{"formula": "tetragonal MnPt5Zn2", "sg": "No. 139", "xc": "r2SCAN", "states at Fermi level with spin-orbit coupling [per eV per atom]": 0.57, "cohesive energy with spin-orbit coupling [eV/atom]": 4.50}